First-principles data

We ran r2SCAN+rVV10 on a freestanding (100)-oriented monoclinic ZrO2 (P21/c) thin film with a thickness of 6 cation layers (HCl uptake: 1 per 28 Å² per face) (remark: not checked against measurements) and found that its effective coordination number in cation layer 1 (counted from the surface, mean of both faces) is 5.9, its effective coordination number in cation layer 2 (counted from the surface, mean of both faces) is 6.7 and its effective coordination number in cation layer 3 (counted from the surface, mean of both faces) is 6.7.
When a free-standing α-Al2O3(01-12) thin film (corundum, R-3c, 8 cation layers) (top and bottom surfaces each with 1 H2O added per 24 Å², Miller indices of the 4.8 × 4.8 × 13.0 Å cell) is calculated with r2SCAN+rVV10 (remark: not checked against measurements), the effective coordination number in cation layer 1 (counted from the surface, mean of both faces) is 5.1, the effective coordination number in cation layer 2 (counted from the surface, mean of both faces) is 5.8, the effective coordination number in cation layer 3 (counted from the surface, mean of both faces) is 5.8 and the effective coordination number in cation layer 4 (counted from the surface, mean of both faces) is 5.8.
When a free-standing (110) film of 7 cation layers cut from zinc blende (F-43m) GaN (4.5 x 4.5 x 4.5 Å reference cell for hkl, uncovered surfaces) is calculated with r2SCAN+rVV10 (remark: not checked against measurements), the effective coordination number in cation layer 1 (counted from the surface, mean of both faces) is 3.0, the effective coordination number in cation layer 2 (counted from the surface, mean of both faces) is 4.0, the effective coordination number in cation layer 3 (counted from the surface, mean of both faces) is 4.0 and the effective coordination number in cation layer 4 (counted from the surface, mean of both faces) is 4.0.
We ran r2SCAN+rVV10 on a freestanding (-111)-oriented monoclinic HfO2 (P21/c) thin film with a thickness of 2 cation layers (each face losing 4 O per 44 Å² and gaining 2 F for every O lost) (remark: not checked against measurements; it may have no barrier to the lower form; only metastable) and found that its effective coordination number in cation layer 1 (counted from the surface, mean of both faces) is 6.4.
When a slab model of the orthorhombic Pca21 Hf0.5Zr0.5O2 (010) surface (free-standing, 6 cation layers) (alternating hafnium and zirconium planes, polar along c, strained -3% in both in-plane directions, both faces bare) is calculated with r2SCAN+rVV10 (remark: not checked against measurements), the effective coordination number in cation layer 1 (counted from the surface, mean of both faces) is 5.0, the effective coordination number in cation layer 2 (counted from the surface, mean of both faces) is 5.9 and the effective coordination number in cation layer 3 (counted from the surface, mean of both faces) is 6.9.
When a free-standing α-Ga2O3(11-20) thin film (corundum, R-3c, 7 cation layers) (5.0 x 5.0 x 13.4 Å reference cell for hkl, uncovered surfaces) is calculated with r2SCAN+rVV10 (remark: not checked against measurements), the effective coordination number in cation layer 1 (counted from the surface, mean of both faces) is 4.3, the effective coordination number in cation layer 2 (counted from the surface, mean of both faces) is 5.4, the effective coordination number in cation layer 3 (counted from the surface, mean of both faces) is 5.7 and the effective coordination number in cation layer 4 (counted from the surface, mean of both faces) is 5.7.
When the 6-cation-layer free-standing (10-10) slab of hexagonal wurtzite AlN (P63mc) (2×1 supercell, 2 NH3 adsorbed on each surface per 31 Å² cell) is calculated with r2SCAN+rVV10 (remark: not checked against measurements), the effective coordination number in cation layer 1 (counted from the surface, mean of both faces) is 4.0, the effective coordination number in cation layer 2 (counted from the surface, mean of both faces) is 4.0 and the effective coordination number in cation layer 3 (counted from the surface, mean of both faces) is 4.0.
We ran r2SCAN+rVV10 on a free-standing (112)-oriented anatase TiO2 film (I41/amd, 6 cation layers thick) (H2O uptake: 2 per 29 Å² per face) (remark: not checked against measurements) and found that its effective coordination number in cation layer 1 (counted from the surface, mean of both faces) is 5.1, its effective coordination number in cation layer 2 (counted from the surface, mean of both faces) is 6.0 and its effective coordination number in cation layer 3 (counted from the surface, mean of both faces) is 6.0.